Computed values

| Compound | Space group | System | Theory | Remark | Result |
|---|---|---|---|---|---|
| Mo3Al | Pm-3n | Sc_{Mo} defect, element-rich limits at μi = μi(pure element) or where a vacancy formation energy reaches zero, other compounds neglected | r²SCAN | not checked against measurements | Sc impurity formation energy in the Mo-rich limit, referenced to bulk Sc 0.52 eV; Sc impurity formation energy in the Al-rich limit, referenced to bulk Sc 0.18 eV |
| dinickel silicide (Ni2Si) | Pnma | Ti_{Ni} defect, lowest-energy inequivalent site | PBEsol on r²SCAN geometries | not checked against measurements | Ti impurity formation energy, referenced to bulk Ti and bulk Ni 0.35 eV |
| nickel disilicide (NiSi2) | Fm-3m | Pt_{i} defect | optB86b-vdW on r²SCAN geometries | not checked against measurements; it pushes an atom of Ni off its site | E_sol(Pt) vs. bulk Pt 0.88 eV |
| an extra Al atom in amorphous Ti35Al15N50 | - | relaxed from the largest voids, mean over sites | PBEsol on r²SCAN geometries | not checked against measurements; a learned potential made the glass | incorporation energy with respect to bulk Al 0.05 eV |
| divanadium nitride (V2N) | P-31m | Mn_{i} defect | RPBE on r²SCAN geometries | not checked against measurements | E_sol(Mn) vs. bulk Mn 3.65 eV |
| OsAl | Pm-3m | P bound to the Al vacancy, P coordinated by 8 Os and 6 Al, vacancy formation energy included, P from PH3 releasing H2, removed Al referenced to elemental Al | r²SCAN | not checked against measurements | E_sol (no ZPE) 0.39 eV; solution energy E_sol including zero-point energy 0.19 eV |
| zirconium(IV) carbide (ZrC) | Fm-3m | Re_{Zr} defect, element-rich limits at μi = μi(pure element) or where a vacancy formation energy reaches zero, other compounds neglected | r²SCAN | not checked against measurements | Re impurity formation energy in the Zr-rich limit, referenced to bulk Re 2.25 eV; Re impurity formation energy in the C-rich limit, referenced to bulk Re 1.10 eV |
| ditantalum carbide (Ta2C) | P-3m1 | Ga_{Ta} defect | r²SCAN | not checked against measurements | Ga impurity formation energy, referenced to bulk Ga and bulk Ta 2.73 eV |
| amorphous Si52N56H16 (a model of Si-rich SiN:H at 13 at.% H concentration) | - | one Ar atom, min.-energy site, 1 cell, d(center–nearest atom) = 2.22 Å in pristine glass, min. contact d(Ar···H) = 2.39 Å | r²SCAN+rVV10 | not checked against measurements; the glass is a bond-switching model | solution energy E_sol (gas-phase reference, negative = bound) 0.13 eV; zero-point energy correction to the solution energy 0.02 eV |
| titanium disilicide (TiSi2) | Fddd | Ar_{i} defect, Ar replaces Si and the displaced Si goes off-lattice (lowest-energy site), 5 Ti/10 Si neighbours, vs. Ar gas | RPBE on rescaled r²SCAN geometries | not checked against measurements; the small cell strains the interstitial, raising its energy | E_sol (no ZPE) 8.74 eV; ZPE-corrected solution energy (ZPE from r2SCAN) 8.78 eV |